{"compound": "a-InGaZnO4 (low density, 4.75 g/cc)", "system": "In atom (bonded to 5 O at 1.99 to 2.37 Å), non-defective cell, melt-quench realization 4", "method": "LAK on r2SCAN geometries", "remark": "such values missed their lab check, which had only other elements; a learned potential made the glass", "quadrupole coupling C_Q of ¹¹⁵In [MHz]": -240}